Simulation summary

Li4GeO4 (P-1) was studied in hybrid DFT (HSE06), where its computed band-gap energy equals 5.88 eV. Within r²SCAN+rVV10, LiTi2AsTe2 (R-3m) is found to have a net magnetic moment μ of 0.00 μB/atom. Cr2OCl2 (C2/m) was studied in r²SCAN+U fit to orders, where its spin-wave bandwidth (total-energy mapping method) equals 87 meV, its Weiss temperature θ from a fit to spin-configuration energies equals -823 K, its spin-wave speed c from a spin model fitted to the energies of magnetic orderings equals 21.6 km/s and its mean-field Néel temperature T_N from energy mapping equals 532 K. Within DFT (PBE), Ni2Mn5O12 (P-1) is found to have a crystal density of 5.06 g/cm^3, an energy relative to the most stable decomposition products of 26 meV atom⁻¹ and an E_coh of 4.98 eV/atom. Within DFT (r2SCAN), GdOsSi3 (I4mm) is found to have a volume of 17.4 Å^3/atom. Cs2Si2S5 (C2) was studied in r²SCAN+rVV10, where its volume equals 27.0 Å^3/atom. Within DFT (r2SCAN), NH4SnI5 (P-42m) is found to have a net magnetic moment μ of 0.00 μB/atom. Within hybrid DFT (HSE06), Lu2HgF8 (C2/m) is found to have an enthalpy of formation of -3.43 eV/atom. Within HSE06+D3, PdSeS (P2_12_12_1) is found to have a computed band-gap energy of 0.75 eV. When PdSeS (PdS2 type) is measured, the band gap is 0.65 eV. 2H-MoSe2 (P6_3/mmc) was studied in r²SCAN+rVV10, where its crystal density equals 6.81 g/cm^3, its energy relative to the most stable decomposition products equals -241 meV atom⁻¹ and its E_coh equals 4.56 eV/atom. When it is measured, the density is 6.9 g/cm³ and the cohesive energy is 4.55 eV per atom (heats of formation). MnFe2O4 (I-42d) was studied in r²SCAN+U, where its magnetization allowing for noncollinear spins equals 0.25 T and its net magnetic moment per magnetic atom with unconstrained spin directions equals 0.64 μB. Within PBEsol+U+V (U and V by linear response), Ti2N2ICl (P2_1/m) (element: Ti) is found to have a highest PBEsol+U+V on-site magnetic moment of 0.00 μB.